Computed values

Crystal  Symmetry  System  Method  Average distance from each atom to its closest neighbor [angstrom]  Slab thickness d between the centres of the outermost atoms [angstrom]  min. internuclear distance [angstrom]
CuBiOTe  P4/nmm  (100) surface, 4.1 Å film  DFT-PBE  2.285  2.485  2.116
(11$\bar{2}$0) Ga$_{2}$AlPAs$_{2}$ surface  No. 156  4.0 Å thick  DFT-PBE  2.370  2.584  2.307